Simulation summary

cluster of 6 Co atoms on the bare TiN(100) surface, without surface reaction by r2SCAN+rVV10 (remark: this method missed its lab check) -> energy of the heaped or upright form less the flat-lying form -0.81 eV